Simulation summary

When a vacancy of O in alpha-quartz SiO2 (P3221) (charge +2, atom: Si with 3 O at 1.54 to 1.56 Å, 2.2 Å from the defect) is calculated with PBEsol ΔSCF on r2SCAN geometries (remark: such values missed their lab check; the frozen core may make Si's shifts 10 to 20% too large), the E$_{B}$(Si 2p) − E$_{B}$(Si 2p, perfect crystal) is 2.97 eV.

We ran GGA-PBEsol on diffusion of the Ge$_{\mathrm{Cu}}$-Va$_{\mathrm{Cu}}$ complex in fcc Cu (path: the lowest for long-range travel) (remark: a rival form or path lies close; this method missed its lab check) and found that its activation volume for migration (positive when the barrier increases with pressure) is 1.8 Å^3, its strain derivative of the migration barrier for biaxial strain in the (111) plane (tensile positive), minimum over orientations is -29 meV/%, its rate of change of the diffusion barrier with equibiaxial tensile strain in the (111) plane, highest value over orientations is -16 meV/%, its minimum strain derivative of the migration barrier over orientations, uniaxial stress along [100] (tensile strain positive) is -58 meV/% and its maximum strain derivative of the migration barrier over orientations, uniaxial stress along [100] (tensile strain positive) is 24 meV/%.

We ran r2SCAN+rVV10//rev-vdW-DF2 on 1,3-cyclohexadiene adsorbed on Ru(0001) (chd: 1,3-cyclohexadiene) (remark: the same calculation in rev-vdW-DF2 missed its lab check on binding energies) and found that its harmonic Gibbs free energy of adsorption at 10 Pa and 200 °C is -1.57 eV, its harmonic Gibbs free energy of adsorption at 10 Pa and 300 °C is -1.29 eV and its harmonic Gibbs free energy of adsorption at 10 Pa and 400 °C is -1.01 eV.

When the complex formed by aluminum replacing zinc and a vacant zinc site in InGaZnO$_{4}$ (P2/m) (Ga and Zn ordered in rows, charge 0, spin 1/2, about C1 symmetry, nucleus: Zn with 4 O at 1.97 to 2.00 Å, 2.0 Å from the atom with the most spin) is calculated with HSE (remark: this charge is never the stable one; the isotropic part lacks core polarization), the ⁶⁷Zn principal hyperfine coupling constant (smallest in magnitude) is -14.1 MHz, the middle ⁶⁷Zn A-tensor principal value (ordered by magnitude) is -14.4 MHz and the ⁶⁷Zn A-tensor principal value (largest by magnitude) is -17.4 MHz.

When the decomposition of adsorbed Al(N(CH$_{3}$)$_{2}$)3Cl to adsorbed Al(N(CH$_{3}$)$_{2}$)3 and adsorbed Cl on IrAl(110) terminated by both Al and Ir is calculated with harmonic transition-state theory on optB88-vdW//rev-vdW-DF2 (remark: the same calculation in rev-vdW-DF2 missed its lab check on barriers), the log10(k$_{1}$/s⁻¹), forward step, T = 200 °C is 0.0, the log10(k$_{1}$/s⁻¹), forward step, T = 300 °C is 2.4, the log10(k$_{1}$/s⁻¹), forward step, T = 400 °C is 4.0 and the log10 of the site-normalized backward rate constant in s⁻¹ at unit coverages, 300 °C is -1.1.

We ran scalar-relativistic r2SCAN on a neutral Ti atom interacting with a neutral Ba atom in vacuum (lowest-energy state found, ratio of the interatomic potential to the unscreened nuclear repulsion) (remark: not checked against measurements) and found that its screening function Φ(R = 0.7 Å) is 0.0250, its screening function Φ(R = 0.8 Å) is 0.0181 and its screening function Φ(R = 0.9 Å) is 0.0134.

When tetragonal (P42/nmc) ZrO2 with Y on 6.25% of the cation sites, Sc on 6.25% of the cation sites and compensating vacancies on 3.12% of the O sites (stress-free, one quasi-random Zr28Y2Sc2O62 cell) is calculated with r2SCAN+rVV10, the effective coordination number around Y is 7.9, the average bond length l$_{av}$ of Y is 2.320 angstrom, the effective coordination number around Zr is 6.9, the average bond length l$_{av}$ of Zr is 2.158 angstrom, the effective coordination number around Sc is 6.3 and the average bond length l$_{av}$ of Sc is 2.161 angstrom.

When an O atom (bonded to 1 In and 3 Zn; 2.58 Å from the defect) at an O vacancy holding one H (charge -1; as H on metal; the missing O was bonded to 1 In and 2 Zn; nearest metals Zn at 1.6 Å, Zn at 1.9 Å, In at 2.0 Å, Zn at 3.0 Å and Zn at 3.1 Å) in amorphous oxide with a metal composition of In:Ga:Zn = 1:1:2 is calculated with HSE06 on r2SCAN geometries (remark: such values missed their lab check; a learned potential made the glass; it may ionize in a larger cell; metals trap two of the electrons, and in HSE06 such forms are almost never as stable as charge +1; the sign means little, as η is near 1), the C_Q(¹⁷O) is 2.06 MHz.